Calculated properties

Compound	Symmetry	Case	Method	Remark	Magnetization M [μB per atom]
MnAl	P4/mmm	pressurized to 10 GPa	HSE	-	1.74
Fe₅As	Cmmm	-	rMS-RPBEl	-	1.90
MnCd3O4	Pmmm	-	WC	not the ground state	0.61
Y3CoZn2	P4/mmm	-	PBEsol+SOC	-	0.08
ErFe₂Si₂	I4/mmm	+2% (001) biaxial strain, out-of-plane dimension fixed	PBEsol+SOC	-	0.60
spinel MgV₂O₄	Fd3̄m	uniaxial strain ε = +1.6% along [001]	DFT-LDA	not the ground state	0.47
Mn₂Ru₄Al₃In₃	I4/mmm	lattice fixed to that of Mn₂Fe₄Al₃In₃	HISS	-	1.06
MgScAgNi	F-43m	on the lattice of MgScPdNi	r²SCAN	-	0.00
MnSiO₃	R3̄	(0001) plane strained biaxially by +0.8%	r²SCAN	-	0.00
MnNi5	Cmmm	+2.25% shear strain between [100] and [010]	HISS	-	1.54
MoCoRh₅In	Pmmm	-	HSEsol	-	0.16
TaCo	Pm-3m	-	HSEsol	not the ground state	0.96
MgRuPb2O6	C2/m	-	GGA-PBEsol	-	0.13
MnVCo₆Al₄	I4/mmm	-	DFT-LDA	-	0.49
Ti4NbCo5	P4/mmm	-	GGA-PBEsol	-	0.18
Ni2MnCu	C2/c	-	DFT-LDA	not the ground state	1.05